Computed values

Calculations on a surface Si atom (bonded to 4 Ni and Si, and to Cl of the adsorbate; 0.1 Å above the adsorbate-free surface's top heavy atom) beside reacted HCl (split into Cl (on Si) and H (on Si)) on bare NiSi(010), in the setting Pnma, whose b is the shortest axis (coverage 0.89 per nm²) with r²SCAN+rVV10 (remark: the thin slab distorts; the surface is metastable, as it has a lower form; other products may be lower) yield a Si-Ni bond length (min) of 2.26 Å, a length of the longest silicon–nickel bond of 2.43 Å, a Si–Si bond length of 2.49 Å and a d(Si–Cl_ads) of 2.09 Å.